We ran PBEsol on HSE06 geometries on a zinc atom occupying a gallium lattice site paired with a fluorine atom occupying a nitrogen lattice site in GaN (q = 0, S = 1/2, approximately C1 symmetry) (remark: this charge is never the stable one) and found that its spin population summed over all F atoms is 0.12 electrons, its spin population summed over all Ga atoms is 0.47 electrons, its spin population summed over all N atoms is 0.39 electrons and its spin population summed over all Zn atoms is 0.03 electrons.